Simulation summary

At the PBEsol level, rhombohedral KYS2 [R-3m, no. 166] shows a hole mass (harmonic mean over directions) of 0.539 m_e, a shear modulus (Hill average) of 30.00 GPa, a Young's modulus (Hill average) of 74.17 GPa, an elastic constant C11 of 96.49 GPa and an elastic constant C12 of 25.86 GPa. According to r2SCAN+D3(BJ), CH7N7O4 [Pc] (-2% biaxial strain in the (001) plane) (remark: doubtful) has a hole mass (harmonic mean over directions) of 4.158 m_e. According to PBEsol, orthorhombic Mn3Al3SiGe2 [Aem2, no. 39] (remark: doubtful) has a hole mass (harmonic mean over directions) of 1.009 m_e. At the rVV10 level, orthorhombic C14H9I [Pnma, no. 62] (at 3 GPa) (remark: doubtful) shows a hole mass (harmonic mean over directions) of 1.972 m_e. At the LAK level, rhombohedral MgZn4S3Se2 [R3m, no. 160] shows a hole mass (harmonic mean over directions) of 0.477 m_e. According to r2SCAN, monoclinic La2TaNbO8 [C2, no. 5] (-1.6% biaxial strain in the (100) plane) (remark: doubtful) has a hole mass (harmonic mean over directions) of 2.224 m_e. At the PBEsol+D3(BJ) level, triclinic C28H24N2O4S4 [P-1, no. 2] (at 2 GPa) (remark: doubtful) shows a hole mass (harmonic mean over directions) of 9.001 m_e. At the MS1 level, rhombohedral CaSrSTe [R3m, no. 160] shows a hole mass (harmonic mean over directions) of 0.474 m_e. At the PBEsol level, monoclinic silicon(IV) oxide [Cc, no. 9] (+1.5% shear strain between [010] and [001]) (remark: doubtful) shows a hole mass (harmonic mean over directions) of 2.538 m_e. According to r2SCAN, triclinic C10H7I2NO3S [P-1, no. 2] has a hole mass (harmonic mean over directions) of 4.911 m_e. At the AK13 level, tetragonal Hf2FePtSb2 [I-42d, no. 122] (+2.4% biaxial strain in the (001) plane) shows a hole mass (harmonic mean over directions) of 0.372 m_e. According to PBEsol, Li2Ta2SeTe3 [P3m1] (at 1 GPa) has a hole mass (harmonic mean over directions) of 0.808 m_e. According to non-SCC DFTB+LJ (tight binding), monoclinic C30H18 [C2/c, no. 15] (at 2 GPa) has a hole mass (harmonic mean over directions) of 9.108 m_e. According to mTASK, cubic calcia [Pm-3m, no. 221] has a hole mass (harmonic mean over directions) of 0.760 m_e. According to PBEsol, rhombohedral RbLi2AsCl6 [R-3, no. 148] (remark: doubtful) has a hole mass (harmonic mean over directions) of 3.514 m_e. At the r2SCAN level, monoclinic BaPbIn4O8 [Pm, no. 6] (remark: doubtful) shows a hole mass (harmonic mean over directions) of 3.057 m_e. According to PBEsol, rhombohedral MgZn6S6Se [R3m, no. 160] (-1% biaxial strain in the (0001) plane) has a hole mass (harmonic mean over directions) of 0.412 m_e, an energy relative to the unstrained cell of 2.031 meV/atom and a mean in-plane stress, positive in tension of -1.481 GPa. At the PBEsol level, monoclinic YCuSTe [P2_1/c, no. 14] (+1.5% shear strain between [010] and [100]) shows a hole mass (harmonic mean over directions) of 0.421 m_e, an energy relative to the unstrained cell of 0.577 meV/atom and a shear stress of 0.594 GPa. At the r2SCAN+D3(BJ) level, C12H12N2S2 [P-1] (at 3 GPa) shows a hole mass (harmonic mean over directions) of 1.468 m_e. At the HSE06+D3 level, tetragonal carbon diselenide [P4_2/mnm, no. 136] (at 1.5 GPa) (remark: doubtful) shows a hole mass (harmonic mean over directions) of 0.655 m_e. At the r2SCAN+D3(BJ) level, monoclinic C5H10N2Te2 [C2/c, no. 15] shows a hole mass (harmonic mean over directions) of 1.117 m_e. According to PBEsol, Ba3Y2MoO9 [P-3m1] has a hole mass (harmonic mean over directions) of 1.177 m_e. According to optPBE-vdW, trigonal BaHfNb2O8 [P-3m1, no. 164] (remark: doubtful) has a hole mass (harmonic mean over directions) of 2.975 m_e. At the r2SCAN level, trigonal CsScHgF6 [P312, no. 149] (remark: doubtful) shows a hole mass (harmonic mean over directions) of 6.333 m_e. At the PBEsol level, InGaMgO4 [R3m] (+1.6% biaxial strain in the (0001) plane, other dimensions held) (remark: doubtful) shows a hole mass (harmonic mean over directions) of 2.988 m_e. According to optPBE-vdW, monoclinic C6H6S6 [P2_1/c, no. 14] has a hole mass (harmonic mean over directions) of 3.648 m_e. At the r2SCAN level, rhombohedral Mg3SnSeTe3 [R3m, no. 160] shows a hole mass (harmonic mean over directions) of 0.448 m_e. At the LDA level, CH4N2Te [Pnma] (remark: doubtful) shows a hole mass (harmonic mean over directions) of 2.187 m_e. According to r2SCAN, brownmillerite Sr2In2O5 (-0.8% biaxial strain in the (100) plane) (remark: doubtful) has a hole mass (harmonic mean over directions) of 0.729 m_e. According to PBEsol, Sr2Ca4SeTe5 [C2/m] (+2% uniaxial strain along [010]) has a hole mass (harmonic mean over directions) of 0.329 m_e, an energy relative to the unstrained cell of 2.041 meV/atom and a uniaxial stress, positive in tension of 1.052 GPa. At the LDA level, a two-dimensional (2D) nanosheet of Ge4Se3Te shows a hole mass (harmonic mean over directions) of 0.115 m_e. At the PBEsol level, orthorhombic MgCdSe2 [Amm2, no. 38] (on the lattice of MgCdTe2) shows a hole mass (harmonic mean over directions) of 1.246 m_e, a shear modulus (Hill average) of 10.38 GPa, a Young's modulus (Hill average) of 24.43 GPa, a Poisson's ratio (Hill average) of 0.177 and a longitudinal speed of sound in a polycrystal of 2.699 km/s.